Calculated properties

Tb3Cu4Sn4 [Immm] / r²SCAN / formation energy from the elements: -0.58 eV atom⁻¹
niobium technetium rhodium arsenide (Nb₂TcRhAs₂) [P-4m2, no. 115] / r²SCAN / ρ: 8.41 g/cm³ / cohesive energy Ec: 5.59 eV atom⁻¹ / Fermi-level density of states: 0.034 per eV per atom